DFT results

The vacancy–arsenic complex (V_Si–As_Si) in 4H-silicon carbide (Si_k–Si_k site pair, M(q = -1) = 2 μ_B, M(q = -2) = 1 μ_B) was studied in HISS (remark: the spin is unsure; such values missed their lab check), where its emission FWHM at 0 K for electron capture in charge state -1 equals 0.44 eV and its emission FWHM at 0 K for hole capture in charge state -2 equals 0.43 eV. Within HSE06, Al on Si's site next to Al on Si's site in diamond cubic Si (space group Fd-3m) (net spin 0 μB at charge 0 and 1 μB at charge -1) (remark: such values missed their lab check) is found to have an emission FWHM at 0 K for electron capture in charge state 0 of 0.23 eV and an emission FWHM at 0 K for hole capture in charge state -1 of 0.16 eV. Within r²SCAN, Sc on Hf's site next to interstitial Cu in monoclinic HfO2 (space group P21/c) (net spin 1 μB at charge +1 and 0 μB at charge 0) (remark: such values missed their lab check) is found to have an emission FWHM at 0 K for electron capture in charge state +1 of 0.43 eV. Interstitial B in BN (space group F-43m) (net spin 0 μB at charge +1 and 1 μB at charge 0, in a metastable form at charge 0) was studied in r²SCAN (remark: such values missed their lab check), where its emission FWHM at 0 K for electron capture in charge state +1 equals 0.45 eV and its emission FWHM at 0 K for hole capture in charge state 0 equals 0.71 eV. A missing oxygen atom (V_O) in rhombohedral lanthanum aluminate (space group R-3c, rhombohedral) (net spin moment: 1 μB for charge +1, 0 μB for charge 0) was studied in r²SCAN (remark: such values missed their lab check), where its emission FWHM at 0 K for hole capture in charge state 0 equals 0.54 eV. The hydrogen–titanium complex (H_i–Ti_Al) in wurtzite aluminum nitride (space group P6_3mc, hexagonal) (net spin moment: 0 μB for charge 0, 1 μB for charge -1) was studied in r²SCAN (remark: such values missed their lab check), where its emission FWHM at 0 K for hole capture in charge state -1 equals 0.58 eV. Interstitial C in monoclinic ZrO2 (space group P21/c) (net spin 1 μB at charge +1 and 0 μB at charge 0) was studied in HSE06 (remark: one charge is never the lowest (negative U); the host also self-traps holes; such values missed their lab check), where its emission FWHM at 0 K for hole capture in charge state 0 equals 0.65 eV. Within DD-r²SCAN, C on O's site next to interstitial K in α-quartz SiO2 (space group P3221) (net spin 2 μB at charge +1 and 1 μB at charge 0, in a metastable form at charge 0) (remark: such values missed their lab check) is found to have an emission FWHM at 0 K for electron capture in charge state +1 of 0.58 eV and an emission FWHM at 0 K for hole capture in charge state 0 of 0.62 eV. A lead dopant on an aluminum site (Pb_Al) in alpha-alumina (space group R-3c, rhombohedral) (net spin moment: 0 μB for charge +1, 1 μB for charge 0) was studied in r²SCAN (remark: such values missed their lab check), where its emission FWHM at 0 K for electron capture in charge state +1 equals 0.68 eV and its emission FWHM at 0 K for hole capture in charge state 0 equals 0.62 eV. A tin dopant on a lanthanum site (Sn_La) in hexagonal lanthanum oxide (total spin moment of 0 μB in the +1 charge state and 1 μB in the 0 charge state, with a metastable structure in the +1 charge state) was studied in DD-r²SCAN (remark: one charge is never the lowest (negative U); such values missed their lab check), where its emission FWHM at 0 K for electron capture in charge state +1 equals 0.53 eV. Within DD-r²SCAN, a substitutional cobalt impurity (Co_C) in diamond (carbon) (net spin moment: 1 μB for charge 0, 2 μB for charge -1) (remark: such values missed their lab check) is found to have an emission FWHM at 0 K for electron capture in charge state 0 of 0.24 eV and an emission FWHM at 0 K for hole capture in charge state -1 of 0.25 eV. P on O's site in wurtzite ZnO (space group P63mc) (net spin 1 μB at charge +6 and 0 μB at charge +5) was studied in HISS (remark: it has rearranged away from the named sites; the same atoms are lower as another defect; an unsure charge correction; such values missed their lab check), where its emission FWHM at 0 K for electron capture in charge state +6 equals 0.34 eV. Zn on Y's site in cubic Y2O3 (space group Ia-3) (on the Y site with 6 O neighbours at a mean 2.28 Å, net spin 3 μB at charge +2 and 2 μB at charge +1, in a metastable form at charge +2) was studied in HISS (remark: the same atoms are lower as another defect; such values missed their lab check), where its emission FWHM at 0 K for electron capture in charge state +2 equals 0.58 eV.